Simulation summary

Formula & Symmetry & System & Method & Remark & Result \\
\hline
tetragonal Sr$_{3}$Ru$_{4}$O$_{16}$ & P$\bar{4}$, tetragonal & - & r2SCAN+U & the magnetic order is undecided & net spin moment 0.09 Bohr magnetons per atom \\
orthorhombic ThTcGaH$_{2}$ & Cmcm, orthorhombic & (112) facet & RPBE & - & *NH adsorption energy ΔE from RPBE -0.35 eV; *NH$_{2}$ adsorption energy ΔE from RPBE -0.74 eV; DFT-RPBE adsorption energy of NH relative to that of NH$_{2}$ 0.38 eV \\
V30SnC30H & R-3 & - & a learned potential, on a structure that the potential relaxed and DFT didn't & - & mean atomic volume of the structure optimised with a machine-learned potential and not with DFT 9.00 Å3/atom; E$_{f}$ (MLIP energy and geometry, not DFT-relaxed) -0.383 eV/atom; energy relative to competing phases from a machine-learning potential, on a geometry optimized with the potential but not with DFT 135 meV/atom \\
orthorhombic PdVTe$_{2}$ & Pmna, orthorhombic & - & r2SCAN+rVV10 & - & formation enthalpy -0.37 eV/atom \\
tetragonal Cu$_{2}$HgSiSe$_{4}$ & I$\bar{4}$2m, tetragonal & - & HSE06 & - & computed energy band gap 0.93 eV \\
Ce2MnN3 & Immm & (001) surface & r2SCAN+rVV10 & - & surface energy 1.54 J/m2 \\
tetragonal Co$_{3}$IrPd$_{4}$ & P4mm, tetragonal & - & r2SCAN & - & atomic volume 13.5 Å3/atom \\
orthorhombic BaYAgSe$_{3}$ & Cmcm, orthorhombic & - & r2SCAN & - & G 24 GPa; elastic modulus (E) 63 GPa \\
orthorhombic Mg$_{2}$CoN$_{2}$ & Cmme, orthorhombic & - & r2SCAN+rVV10 & - & theoretical density 4.02 g cm⁻³; E$_{hull}$ (compound itself excluded from the hull) 28 meV/atom; E$_{coh}$ per atom 4.26 eV/atom \\
cubic MgPtTe & F$\bar{4}$3m, cubic & - & r2SCAN & - & formation enthalpy -0.73 eV/atom \\
tetragonal Ba$_{2}$Ta$_{7}$O$_{8}$S$_{2}$ & I4/mmm, tetragonal & - & r2SCAN & - & weighted surface energy of the Wulff shape 0.60 J/m2; percentage area of the main crystallographic form in the equilibrium habit 71 %; flatness of the Wulff polyhedron 4.8; elongation ratio of the Wulff shape 1; sphericity of the Wulff shape 0.61; ΔE$_{f}$ (5 nm particle) -2.265 eV/atom \\
monoclinic KSr(NH)(NH$_{2}$) & P2$_{1}$/m, monoclinic & - & G0W0 from r2SCAN (with r2SCAN's spin-orbit coupling added) & - & smallest direct bandgap in single-shot GW (G₀W₀) with spin–orbit effects 3.38 eV; computed direct QP gap minus fundamental QP gap (G_0W_0, SOC included) 0.02 eV \\
Bi10MnTe7 & C2/m & - & r2SCAN+rVV10 & - & exfoliation energy per unit area without the van der Waals term 10.7 meV/Å^2 \\
trigonal Co$_{2}$NiCuAl$_{6}$ & P3m1, trigonal & - & r2SCAN & - & formation enthalpy -0.44 eV/atom \\
rhombohedral AlGeSe & R$\bar{3}$m, rhombohedral & - & HSE06 & - & computed smallest direct gap 1.45 eV; computed E$_{g}$^SOC 1.27 eV \\
double perovskite Ba$_{2}$NiMoO$_{6}$ & Fm$\bar{3}$m, cubic & - & r2SCAN+U & - & formation enthalpy -2.49 eV/atom \\
monoclinic Cs$_{2}$PtTe$_{3}$ & P2$_{1}$/m, monoclinic & - & r2SCAN+rVV10 & - & net spin moment 0.00 Bohr magnetons per atom \\
CuAu & I41/amd & (001) surface & r2SCAN & - & vacuum work function 4.85 eV \\
monoclinic Cd$_{15}$Zn$_{16}$AlPTe$_{31}$ & Cm, monoclinic & - & HSEsol & - & formation enthalpy -0.55 eV/atom \\
orthorhombic CdBe$_{2}$S$_{3}$ & Cmc2$_{1}$, orthorhombic & - & HSE06 & - & computed smallest direct gap 4.21 eV; computed E$_{g}$^SOC 4.18 eV \\
triclinic Li$_{11}$CuMo$_{6}$O$_{24}$ & P1, triclinic & - & HSE06 & - & net spin moment 0.00 Bohr magnetons per atom \\
orthorhombic Er$_{3}$Ru$_{2}$GaGe$_{2}$ & Cmcm, orthorhombic & (010) facet & r2SCAN & on (010), nearest to Er and Ga & E$_{FS}$(N$_{2}$ dissociation, adjacent fragments, r²SCAN) -3.25 eV \\
orthorhombic Sn$_{3}$I$_{4}$Br$_{2}$ & Fdd2, orthorhombic & - & r2SCAN & - & formation enthalpy -0.61 eV/atom \\
cubic CaZr$_{3}$N$_{4}$ & Pm$\bar{3}$m, cubic & - & r2SCAN & - & theoretical density 6.19 g cm⁻³; E$_{hull}$ (compound itself excluded from the hull) 63 meV/atom; E$_{coh}$ per atom 6.59 eV/atom; density of states at the Fermi energy 0.20 per eV per atom \\
CuMnS2 & Cm & (111) surface & r2SCAN & - & surface energy 0.43 J/m2 \\
Cs8(SH)4(SeH)3F & Pm & (111) surface & r2SCAN+rVV10 & - & surface energy 0.23 J/m2 \\
CsAg5Se3 & P42/mnm & (001) surface & r2SCAN & - & surface energy 0.38 J/m2 \\
monoclinic Fe$_{3}$Ga$_{4}$ & C2/m, monoclinic & - & r2SCAN & - & bulk elastic modulus 125 GPa \\
tetragonal LiGeIrO$_{4}$ & P4$_{1}$22, tetragonal & (001) facet & r2SCAN & - & surface energy 1.29 J/m2 \\
LaHfTaO6 & Pmn21 & no spin & HSE06 & - & computed energy band gap 4.85 eV \\
Cu2AuPS4 & I-42m & - & the study of doping limits (r2SCAN, against HSE06's band edges) & - & upper limit of the Fermi level under n-type doping, measured down from the CBM 1.83 eV \\
trigonal Co$_{3}$Be$_{2}$Al & P$\bar{3}$m1, trigonal & (01$\bar{1}$1) facet, NSP calculation & r2SCAN & - & surface energy 2.85 J/m2 \\